At the DFT-PBEsol level, a Hg-on-In substitution (10-fold site) in hexagonal BaRh2In9 (P6/mmm) (1 in 18) shows an electronic density of states near the Fermi level (within about 0.4 eV) of 0.281 states/eV per atom.
At the mTASK level, a B-on-C substitution in rhombohedral iron carbide (R-3c) (1 in 8) shows an electronic density of states near the Fermi level (within about 0.4 eV) of 0.456 states/eV per atom, a spin polarization near the Fermi level of -51.33 %, a net spin magnetic moment per cell of 57.17 Bohr magnetons and a largest local spin magnetic moment μ_spin of 2.487 Bohr magnetons.
At the MS1 level, orthorhombic La2MnIr4As3 (C222) (remark: not the ground state) shows an electronic density of states near the Fermi level (within about 0.4 eV) of 0.509 states/eV per atom, a spin polarization near the Fermi level of -11.12 % and a largest local spin magnetic moment μ_spin of 3.667 Bohr magnetons.
At the DFT (LDA) level, a Ga-on-Hf substitution in rock-salt hafnium carbide (Fm-3m) (1 in 16) shows an electronic density of states near the Fermi level (within about 0.4 eV) of 0.216 states/eV per atom.
At the DFT-PBEsol level, a Fe-on-vanadium substitution (next to 4 C and 2 N) in tetragonal Ti4V2C3N3 (P4mm) (1 in 8) shows an electronic density of states near the Fermi level (within about 0.4 eV) of 0.441 states/eV per atom, a spin polarization near the Fermi level of 3.53 %, a net spin magnetic moment per cell of 2.365 Bohr magnetons and a largest local spin magnetic moment μ_spin of 1.767 Bohr magnetons.
According to DFT (r2SCAN), tetragonal ScNbSi (P4/nmm) has an electronic density of states near the Fermi level (within about 0.4 eV) of 0.725 states/eV per atom.
According to DFT (r2SCAN), a La-on-Ba substitution in trigonal Ba2Zn6Sn3 (P31m) (1 in 6) has an electronic density of states near the Fermi level (within about 0.4 eV) of 0.231 states/eV per atom.
At the MN12-L level, hexagonal HfZrSbAs (P-6m2) shows an electronic density of states near the Fermi level (within about 0.4 eV) of 0.305 states/eV per atom.
At the DFT (r2SCAN) level, a neutral Ti monovacancy (site 2 of 2) in tetragonal YTi3Pd12 (P4/mmm) (32-atom cell) shows an electronic density of states near the Fermi level (within about 0.4 eV) of 0.549 states/eV per atom.
According to AM05+U, a F-on-O substitution (2-fold site) in trigonal Ba5V5O14 (P-3m1) (1 in 14) has an electronic density of states near the Fermi level (within about 0.4 eV) of 0.204 states/eV per atom, a spin polarization near the Fermi level of 99.93 %, a net spin magnetic moment per cell of 8.003 Bohr magnetons and a largest local spin magnetic moment μ_spin of 2.222 Bohr magnetons.
At the r2SCAN+D3(BJ) level, orthorhombic Nb14WPt (Cmmm) shows an electronic density of states near the Fermi level (within about 0.4 eV) of 0.967 states/eV per atom.
According to MS1, La substituting for Zr in Al4Zr2C5 (R-3m) (1 in 8) has an electronic density of states near the Fermi level (within about 0.4 eV) of 0.185 states/eV per atom.
At the DFT-PBEsol level, orthorhombic HfNb2Zr3GeSi2 (Amm2) shows an electronic density of states near the Fermi level (within about 0.4 eV) of 0.535 states/eV per atom and a max. Γ phonon freq. (computed cell) of 385.0 1/cm.
According to DFT-PBEsol, a Sb-on-Sn substitution (site 3 of 3) in monoclinic PdSn4 (C2/m) (1 in 24) has an electronic density of states near the Fermi level (within about 0.4 eV) of 0.467 states/eV per atom.
At the DFT-PBEsol level, a vanadium-on-Ti substitution (site 2 of 3) in orthorhombic Ti5Pd (Cmmm) (1 in 20) shows an electronic density of states near the Fermi level (within about 0.4 eV) of 1.413 states/eV per atom.
According to DFT-PBEsol, a neutral Au-on-Pt antisite defect in hexagonal PtAu (P6_3/mmc) (48-atom cell) has an electronic density of states near the Fermi level (within about 0.4 eV) of 0.684 states/eV per atom.